Calculated properties

r²SCAN predicts that Al in P6/mmm has a second-order elastic constant C44 of -3.94 GPa.
TM predicts that Sn2Ge2SeSTe2 in #6 (P = 3 GPa) (remark: doubtful: the gap is so narrow that the bands may be crossed or inverted) has a calculated smallest valence-to-conduction band gap at the same k-point of 0.158 eV.
r²SCAN gives Pt5Cr3 in #123 a V/N of 15 Å3/atom.
PET-OMAD-S (machine-learned potential) predicts that HgBeSiSe4 in #82 (fixed BeHgGeSe4 cell) has a bulk modulus of 39 GPa.
GGA-PBEsol predicts that Ag3TeSe4 in #65 (-0.5% axial strain in the [001] direction) has a V/N of 21 Å3/atom.
rev-vdW-DF2 gives platinum sesquisulfide (Pt2S3) in #166 (P = 4.5 GPa) a V/N of 17 Å3/atom.
rVV10 predicts that C12H14N4O6Cd in #2 has a bulk modulus of 17 GPa.
MACE-MPA-0 (machine-learned potential) predicts that RhIrSrO6 in #163 has an E_f of -1.4 eV/atom.
r²SCAN gives Pt5IrWTa in #38 a V/N of 15 Å3/atom.
rSCAN predicts that InPt4La2Si3 in #115 (under biaxial strain of +2% in the (001) plane) has a mean density of states in a window of roughly ±0.2 eV centred on EF of 0.481 states/eV per atom.
SevenNet-0 (machine-learned potential) predicts that AlCdZnRh4Ti in #99 has a V/N of 15 Å3/atom.
SCAN gives VW2HfO8 in #21 (fixed HfTi2VO8 cell) a mean density of states in a window of roughly ±0.4 eV centred on EF of 0.512 states/eV per atom, a spin polarization around the Fermi energy of 3.70 % and a maximum spin magnetic moment on a single atom of 2.283 μB.
PET-MAD-S 1.6 (machine-learned potential) gives TaCs2Br6 in #225 an E_f of -1.7 eV/atom.
GGA-PBEsol predicts that Cr3BaO4 in #65 (remark: not the ground state) has a mean density of states in a window of roughly ±0.2 eV centred on EF of 0.712 states/eV per atom, a spin polarization around the Fermi energy of 59.11 % and a maximum spin magnetic moment on a single atom of 3.201 μB.
PET-OMAD-S (machine-learned potential) predicts that TiZr3Se4 in #43 has a V/N of 19 Å3/atom.
PET-OMat-S (machine-learned potential) predicts that Al4Co3Ni in #123 has a bulk modulus of 170 GPa.
r²SCAN predicts that CuPt in #221 has a V/N of 13 Å3/atom.
r²SCAN predicts that ZnHgSn2S4 in #8 has a V/N of 25 Å3/atom.
HSE predicts that tin telluride (SnTe) in #62 (under biaxial strain of +0.8% in the (100) plane) has a calculated smallest valence-to-conduction band gap at the same k-point of 0.988 eV. In experiments on unstrained SnTe (NaCl type, Fm-3m), the band gap is 0.18 eV (300 K).
GGA-PBEsol gives PtLi2Sr in #63 a bulk modulus of 34 GPa.
MACE-MPA-0 (machine-learned potential) gives AlScZn4O7 in #194 (remark: without LO-TO splitting) a highest phonon wavenumber at q = 0 (without LO–TO splitting) of 601 cm^-1.
HSE predicts that PuRh2Si2 in I4/mmm (+3% biaxial strain in the (100) plane) (remark: not the ground state) has a mean density of states in a window of roughly ±0.2 eV centred on EF of 0.307 states/eV per atom, a spin polarization around the Fermi energy of -3.56 % and a maximum spin magnetic moment on a single atom of 4.887 μB.
PBEsol+SOC gives Mn3Tl2Se4 in #69 (remark: not the ground state) a maximum spin magnetic moment on a single atom of 3.022 μB and a largest magnitude of the atomic orbital moment μL of 0.055 μB.
mBEEF gives Pt3Te2 in R32 (-1.5% biaxial strain in the (11-20) plane) a mean density of states in a window of roughly ±0.2 eV centred on EF of 0.309 states/eV per atom.
MACE-MPA-0 (machine-learned potential) gives Fe3Pt2Pd3 in P-4m2 (+4.5% biaxial strain in the (001) plane) a V/N of 15 Å3/atom.
r²SCAN predicts that NiPtGa2N in #123 (P = 10 GPa) has a mean density of states in a window of roughly ±0.2 eV centred on EF of 0.346 states/eV per atom, a Hill-averaged shear modulus GH of 27.68 GPa, a Hill Young's modulus EH of 79.64 GPa, a second-order elastic constant C11 of 244.7 GPa, a second-order elastic constant C12 of 201.8 GPa and a second-order elastic constant C13 of 162.5 GPa.
GGA-PBEsol predicts that RuZr6Si2 in #189 (fixed Zr6RuGa2 cell) has a calculated band-gap energy of 0.0 eV.
PET-OMat-S (machine-learned potential) gives NiV2 in #140 a bulk modulus of 192 GPa.
LDA gives cubic HgCsCl3 in #221 (remark: without LO-TO splitting) a highest phonon wavenumber at q = 0 (without LO–TO splitting) of 257 cm^-1.
r²SCAN gives ZnPt in #59 an E_f of -0.5 eV/atom.
optB88-vdW gives C10H7N3 in #2 (remark: doubtful: it includes the strain energy of another functional's geometry) an E_f of 0.0 eV/atom.
PET-OMat-S (machine-learned potential) gives half-Heusler PtTiGe a V/N of 18 Å3/atom.